Simulation summary

formula; space group; system; theory; remark; result; measured
Ca2NbIrO6; Fm-3m; -; r2SCAN meta-GGA; -; "GH 47.42 GPa; Young's modulus E in the Hill approximation 131.9 GPa; c11 393.9 GPa; c12 103.9 GPa; c44 17.18 GPa"; -
magnesium cadmium zinc selenide (Mg3Cd2ZnSe6); P3m1, #156; -; MACE-MPA-0+D3(BJ) (machine-learned potential); -; "GH 15.12 GPa; Young's modulus E in the Hill approximation 41.10 GPa; c11 70.15 GPa; c12 41.37 GPa; c13 33.01 GPa; c33 83.55 GPa"; -
tantalum niobium nitride (TaNbN2); P-3m1, #164; -; MACE-MPA-0 (machine-learned potential); -; "GH 164.6 GPa; Young's modulus E in the Hill approximation 434.9 GPa; c11 647.1 GPa; c12 308.6 GPa; c13 267.2 GPa; c33 670.3 GPa"; -
MgZrSi2O7; C2, #5; -; MACE-MPA-0 (machine-learned potential); -; "GH 62.42 GPa; Young's modulus E in the Hill approximation 160.5 GPa; VRH Poisson's ratio 0.285; longitudinal wave speed cL in a polycrystal 7.613 km/s; polycrystalline transverse sound velocity 4.172 km/s; Debye temperature from elastic wave velocities 605.9 K"; -
NbW2Mo3Co7 intermetallic; R3m, #160; -; PET-OMat-S (machine-learned potential); -; "GH 106.3 GPa; Young's modulus E in the Hill approximation 275.8 GPa; c11 392.9 GPa; c12 165.6 GPa; c13 130.2 GPa; c33 399.0 GPa"; -
rubidium chromium selenide (RbCrSe2); C2/c, #15; -; SevenNet-0 (machine-learned potential); -; "GH 4.02 GPa; Young's modulus E in the Hill approximation 10.76 GPa; highest zone-center phonon frequency of the computed cell 297.2 cm-1; VRH Poisson's ratio 0.339; longitudinal wave speed cL in a polycrystal 2.110 km/s; polycrystalline transverse sound velocity 1.042 km/s"; -
rubidium manganese sulfide (RbMnS2); I-4m2, #119; -; PET-OMat-S (machine-learned potential); not the ground state; "GH 14.91 GPa; Young's modulus E in the Hill approximation 38.33 GPa; c11 54.73 GPa; c12 7.71 GPa; c13 24.36 GPa; c33 46.86 GPa"; -
Sc3HfZn4 intermetallic; P4/mmm, #123; -; MACE-MPA-0 (machine-learned potential); -; "GH 43.26 GPa; Young's modulus E in the Hill approximation 107.6 GPa; c11 96.57 GPa; c12 53.45 GPa; c13 57.21 GPa; c33 101.0 GPa"; -
Fe2CoPd9; P4/mmm; -; PET-OMat-S (machine-learned potential); -; "GH 64.11 GPa; Young's modulus E in the Hill approximation 167.5 GPa; c11 194.1 GPa; c12 119.7 GPa; c13 118.2 GPa; c33 195.3 GPa"; -
Mg2Hg2S3Te; R3m, #160; -; PET-MAD-S 1.6 (machine-learned potential); -; "GH 15.47 GPa; Young's modulus E in the Hill approximation 41.98 GPa; c11 75.06 GPa; c12 38.73 GPa; c13 32.52 GPa; c33 81.24 GPa"; -
silver gallium sulfide (AgGaS2); P-4m2, #115; constrained to the AgGaSe2 lattice; vdW-DF-cx; -; "GH 18.18 GPa; Young's modulus E in the Hill approximation 45.05 GPa; c11 61.06 GPa; c12 3.77 GPa; c13 19.43 GPa"; unstrained AgGaS2 (I-42d): shear modulus 19 GPa, Young's modulus 52 GPa
NiAg4; Immm; on the lattice of AuAg4; SevenNet-l3i5 (machine-learned potential); -; "GH 25.04 GPa; Young's modulus E in the Hill approximation 67.87 GPa; VRH Poisson's ratio 0.355; longitudinal wave speed cL in a polycrystal 3.521 km/s; polycrystalline transverse sound velocity 1.668 km/s; Debye temperature from elastic wave velocities 212.9 K"; -
SnPd2SbBi2; Cm; -; PET-MAD-S 1.6 (machine-learned potential); doubtful: it relaxed to a cell whose proportions differ from the given one's by over 8%; "GH 13.10 GPa; Young's modulus E in the Hill approximation 36.51 GPa; VRH Poisson's ratio 0.393; longitudinal wave speed cL in a polycrystal 2.815 km/s; polycrystalline transverse sound velocity 1.181 km/s; Debye temperature from elastic wave velocities 134.8 K"; -
Pb2Ge3; R3m; -; PET-OMat-S (machine-learned potential); -; "GH 17.96 GPa; Young's modulus E in the Hill approximation 46.77 GPa; c11 68.12 GPa; c12 26.34 GPa; c13 23.14 GPa; c33 73.70 GPa"; -
LaAgIn5 intermetallic; P4/mmm, #123; -; PET-MAD-S 1.6 (machine-learned potential); -; "GH 18.58 GPa; Young's modulus E in the Hill approximation 49.57 GPa; c11 75.70 GPa; c12 26.92 GPa; c13 41.44 GPa; c33 79.68 GPa"; -
SiGe2; C222_1, #20; -; GGA-PBEsol; -; "GH 51.45 GPa; Young's modulus E in the Hill approximation 122.4 GPa; VRH Poisson's ratio 0.190; hardness (Vickers, empirical estimate) 7.770 GPa; longitudinal wave speed cL in a polycrystal 5.225 km/s"; -